Simulation summary

At the DFT-PBE level, Hf6ZrN7 (C2/m) shows a density of electronic states g(E) within roughly 0.4 eV on either side of the Fermi level of 0.315 states/eV per atom.
At the DFT-PBEsol level, Ag substituting for Pd in kotulskite (PdTe) (P63/mmc) (1 in 16) shows a density of electronic states g(E) within roughly 0.4 eV on either side of the Fermi level of 0.495 states/eV per atom.
According to revPBE, Al (aluminum) has a density of electronic states g(E) within roughly 0.4 eV on either side of the Fermi level of 0.419 states/eV per atom.
According to LAK, a neutral In monovacancy (V_{In}) (next to 1 N) in rhombohedral In2NP (R3m) (28-atom cell) has a density of electronic states g(E) within roughly 0.4 eV on either side of the Fermi level of 0.105 states/eV per atom.
According to DFT-PBE, neutral O in an interstitial position (O_{i}) in Mo2GaC MAX phase (32-atom cell) has a density of electronic states g(E) within roughly 0.4 eV on either side of the Fermi level of 0.545 states/eV per atom.
According to DFT-r2SCAN, substitutional Sb on the Ge site (Sb_{Ge}) (site 1 of 4) in orthorhombic PbSi4CGe4 (Imm2) (5% Sb) has a density of electronic states g(E) within roughly 0.4 eV on either side of the Fermi level of 0.158 states/eV per atom.
According to PBE+D3(BJ), monoclinic Zr2Sn2SSe7 (Cm) has a density of electronic states g(E) within roughly 0.4 eV on either side of the Fermi level of 0.231 states/eV per atom.
According to DFT-r2SCAN, a neutral W-on-Mo antisite in WMo (Imma) (36-atom cell) has a density of electronic states g(E) within roughly 0.4 eV on either side of the Fermi level of 0.506 states/eV per atom.
At the DFT-PBEsol level, neutral interstitial O (O_{i}) in trigonal Hf6O (P-31c) (42-atom cell) shows a density of electronic states g(E) within roughly 0.4 eV on either side of the Fermi level of 0.579 states/eV per atom.
According to DFT-PBEsol, As substituting for C (next to 4 Sn) in Sn2Si3C4Ge (Cm) (1 in 12) has a density of electronic states g(E) within roughly 0.4 eV on either side of the Fermi level of 0.164 states/eV per atom.
At the AM05 level, monoclinic Zr4SiN3 (P2/m) shows a density of electronic states g(E) within roughly 0.4 eV on either side of the Fermi level of 0.397 states/eV per atom.
At the DFT-PBE level, a neutral Fe monovacancy (V_{Fe}) in spinel iron chromite (28-atom cell) (remark: doubtful) shows a density of electronic states g(E) within roughly 0.4 eV on either side of the Fermi level of 0.380 states/eV per atom and a spin polarisation near the Fermi level of 99.86 %.
According to DFT-r2SCAN, monoclinic HfZrNbN3 (C2) has a density of electronic states g(E) within roughly 0.4 eV on either side of the Fermi level of 0.322 states/eV per atom.
According to DFT-PBE, Ti2TaNi3Ge3 (Amm2) has a density of electronic states g(E) within roughly 0.4 eV on either side of the Fermi level of 0.694 states/eV per atom.
According to PBE+D3(BJ), NbSe2 (P63/mmc) has a density of electronic states g(E) within roughly 0.4 eV on either side of the Fermi level of 0.593 states/eV per atom.
According to DFT-PBE, Ta substituting for Zr in D023 ZrAl3 (I4/mmm) (25% Ta) has a density of electronic states g(E) within roughly 0.4 eV on either side of the Fermi level of 0.276 states/eV per atom.
According to DFT-r2SCAN, Sc substituting for Ti in TiB (Pnma) (1 in 16) has a density of electronic states g(E) within roughly 0.4 eV on either side of the Fermi level of 0.502 states/eV per atom.
At the DFT-PBEsol level, a neutral N monovacancy (V_{N}) in rhombohedral Ti2NO (R-3m) (28-atom cell) shows a density of electronic states g(E) within roughly 0.4 eV on either side of the Fermi level of 0.520 states/eV per atom.
According to AM05, substitutional Mo on the Mn site (Mo_{Mn}) in tetragonal MnSn2 (manganese distannide) (I4/mcm) (12.5% Mo) has a density of electronic states g(E) within roughly 0.4 eV on either side of the Fermi level of 0.672 states/eV per atom, a spin polarisation near the Fermi level of -17.49 %, a total magnetization of the cell of 15.6 Bohr magnetons and a max. atomic spin moment ms of 2.576 Bohr magnetons.
At the DFT-PBEsol level, neutral C on the N site (C_{N}) in trigonal Ta6CN2 (P-31m) (27-atom cell) shows a density of electronic states g(E) within roughly 0.4 eV on either side of the Fermi level of 0.328 states/eV per atom.
According to DFT-PBEsol, orthorhombic Ti3TaAl8 (Imm2) has a density of electronic states g(E) within roughly 0.4 eV on either side of the Fermi level of 0.467 states/eV per atom.
According to DFT-PBEsol, substitutional Cr on the Mn site (Cr_{Mn}) in cubic Mg3MnNi2 (Fd-3m) (1 in 4) has a density of electronic states g(E) within roughly 0.4 eV on either side of the Fermi level of 0.595 states/eV per atom, a spin polarisation near the Fermi level of 13.41 %, a total magnetization of the cell of 11.45 Bohr magnetons and a max. atomic spin moment ms of 2.924 Bohr magnetons.
According to DFT-PBEsol, Ni (nickel) has a density of electronic states g(E) within roughly 0.4 eV on either side of the Fermi level of 1.510 states/eV per atom, a spin polarisation near the Fermi level of -66.25 %, a G_VRH of 111.6 GPa, an E_VRH of 288.3 GPa, an elastic stiffness constant C11 of 323.4 GPa and an elastic stiffness constant C12 of 185.1 GPa. When Ni (Fm-3m) is measured, the shear modulus is 77 GPa (approximate), the Young's modulus is 210 GPa (approximate), the C11 is 244 GPa (single crystal, 298 K) and the C12 is 147.3 GPa (cubic, single crystal, 298 K).
At the DFT (LDA) level, AlB2-type yttrium diboride (P6/mmm) shows a density of electronic states g(E) within roughly 0.4 eV on either side of the Fermi level of 0.346 states/eV per atom.